Simulation summary

Crystal, Method, Remark, Result
amorphous Se₃₈.₁S₂₆.₄As₂₄Ge₁₁.₅, a learned potential, -, mass density 3.582 g/cc; total atom concentration 33.26 atoms/nm³; average number of nearest neighbors per atom 2.474
amorphous S₃₉Ge₃₅Se₂₆, r²SCAN+rVV10, a learned potential made the glass, mass density 3.390 g/cc; E 18.7 GPa; average number of nearest neighbors per atom 2.67; mean bond length ⟨d⟩ 2.296 Å; E_form -0.249 eV per atom
amorphous SiO₂-B₂O₃ (molar ratio 85.7:14.3), r²SCAN+rVV10, a learned potential made the glass, mass density 2.145 g/cc; E 52.9 GPa; average cation coordination 3.75; mean bond length ⟨d⟩ 1.570 Å; E_form -2.86 eV per atom
amorphous S₅₀Ga₂₀Ge₁₈Se₁₂, r²SCAN+rVV10, a learned potential made the glass, mass density 3.429 g/cc; E 28.1 GPa; average number of nearest neighbors per atom 2.94; mean bond length ⟨d⟩ 2.301 Å; E_form -0.460 eV per atom